r2SCAN+rVV10 predicts that one Nb atom on free-standing monolayer 1H-MoTe2 with O in place of one Te of the upper face (at the transition state for passing through) (remark: the top is a crossing of two electronic states) has a height above the mid-plane of the sheet of -2.73 Å, a Q$_B$(Nb) of 0.85 e, a nearest-neighbour Nb–Te distance of 2.58 Å, a nearest-neighbour Nb–Mo distance of 3.21 Å and an E$_{def}$ of the sheet of 1.57 eV.

r2SCAN+rVV10 gives V single atom on defective free-standing 1H-MoSe$_2$ monolayer with a four-atom vacancy (1 Mo + 3 neighbouring Se) cut from the upper side (at the saddle point for penetration through the sheet) a height above the mid-plane of the sheet of -0.73 Å, a Q$_B$(V) of 1.03 e, a Hirshfeld-partitioned spin magnetization on V of 0.08 Bohr magnetons, a total spin moment of the cell of 1 Bohr magnetons, a nearest-neighbour V–Se distance of 2.39 Å and a nearest-neighbour V–Mo distance of 2.47 Å.

r2SCAN+rVV10 predicts that one H atom on free-standing 1H-MoS$_2$ monolayer doped with one O on an upper-face S site (at the penetration transition state) has a height above the sheet's mid-plane of 1.20 Å, a Bader effective charge of H of -0.03 e, a PAW-sphere magnetic moment of H of 0.00 Bohr magnetons, a minimum H(guest)–S(sheet) distance of 1.44 Å, a minimum H(guest)–Mo(sheet) distance of 2.01 Å and a maximum displacement d$_{max}$ of any atom in the sheet of 0.21 Å.

r2SCAN+rVV10 gives one Ar atom on free-standing 1H-MoSe$_2$ monolayer doped with one O on an upper-face Se site (in its physisorption well on the way out below) a height above the sheet's mid-plane of -4.94 Å, a lateral distance from the defect center of 2.27 Å, a Bader effective charge of Ar of -0.01 e, a minimum Ar(guest)–Se(sheet) distance of 3.83 Å, a maximum displacement d$_{max}$ of any atom in the sheet of 0.00 Å and a M$_{tot}$ (spin) of 0.00 Bohr magnetons.

r2SCAN+rVV10 predicts that lone Sn adatom on a suspended 1T-PtSe$_2$ sheet, one layer thick, with a single Pt vacancy (at the minimum-energy position) (remark: the atom pulls one of the sheet's from its place; a much deeper state that heals the lattice may be missing; at its deepest site the atom has taken the place of one Se, which it pushed off; a lower state that displaces an atom of the sheet isn't counted) has a height above the mid-plane of the sheet of -0.67 Å, a Q$_B$(Sn) of 1.04 e, a Hirshfeld-partitioned spin magnetization on Sn of 0.00 Bohr magnetons, a total spin moment of the cell of 0.0 Bohr magnetons, a nearest-neighbour Sn–Se distance of 2.69 Å and a nearest-neighbour Sn–Pt distance of 2.86 Å.

r2SCAN+rVV10 gives single Cs atom on S-deficient freestanding monolayer GaS, one S atom removed from the top surface (deposited from above, final relaxed position) (remark: this method missed its lab check) a height above the mid-plane of the sheet of 4.59 Å.

r2SCAN+rVV10 predicts that a single neon atom on a suspended single-layer 1H-MoSe$_2$ membrane with one selenium atom missing from its upper side (at its local minimum inside the opening) (remark: new bonds form within the sheet) has a height above the sheet's mid-plane of 2.63 Å, a lateral distance from the defect center of 0.28 Å, a Bader effective charge of Ne of -0.02 e, a minimum Ne(guest)–Se(sheet) distance of 3.54 Å, a minimum Ne(guest)–Mo(sheet) distance of 3.92 Å and a pore expansion, average in-plane shift of the nearest Se atoms away from the guest of 0.14 Å.

r2SCAN+rVV10 predicts that one Re atom on free-standing monolayer 1H-WS2 with O in place of one S of the upper face (where it lands from below) (remark: this method missed its lab check) has a height above the mid-plane of the sheet of -2.82 Å.

r2SCAN+rVV10 gives single Nb atom on Se-deficient freestanding monolayer GaSe, one Se atom removed from the top surface (at the minimum-energy position) a height above the mid-plane of the sheet of 0.13 Å, a Q$_B$(Nb) of 0.77 e, a Hirshfeld-partitioned spin magnetization on Nb of 0.62 Bohr magnetons, a total spin moment of the cell of 1 Bohr magnetons, a nearest-neighbour Nb–Ga distance of 2.52 Å and a nearest-neighbour Nb–Se distance of 2.80 Å.

r2SCAN+rVV10 predicts that a single neon atom on a suspended single-layer 1H-WSe$_2$ membrane with one selenium atom missing from its upper side (at its local minimum inside the opening) (remark: new bonds form within the sheet) has a height above the sheet's mid-plane of 2.61 Å, a lateral distance from the defect center of 0.26 Å, a Bader effective charge of Ne of -0.02 e, a minimum Ne(guest)–W(sheet) distance of 3.95 Å, a minimum Ne(guest)–Se(sheet) distance of 3.55 Å and a pore expansion, average in-plane shift of the nearest W atoms away from the guest of 0.27 Å.